Computed values

crystal & space group & system & functional & density of states within about 0.4 eV of the Fermi energy [states/eV per atom] \\
\hline
Ta$_4$Nb$_3$ & R$\bar{3}$m & $\mathrm{V_{Nb}}^{0}$ center (next to 1 Nb and 7 Ta), supercell of 28 atoms & DFT-PBEsol & 1.247 \\
NbMoN & P3m1 & - & MS-PBEl & 0.638 \\
In5Sn3 & P4/mmm & - & r2SCAN+SOC & 0.446 \\
Ni$_2$CuAl$_3$ & P2$_1$/m & $\mathrm{Cu_{Ni}}^{0}$ center (site 1 of 2), supercell of 24 atoms & WC & 0.276 \\